Calculated properties

| compound | space group | case | functional | remark | ordinary low-field Hall coefficient RH at 295 K (negative for electrons) [×10⁻¹⁰ m³/C] |
|---|---|---|---|---|---|
| ZnNi4Zr | F-43m | r2SCAN structure | PBEsol + Boltzmann transport with a constant relaxation time | the same calculation in r2SCAN missed its lab check on Hall coefficients for a constant mean free path | 4.79 |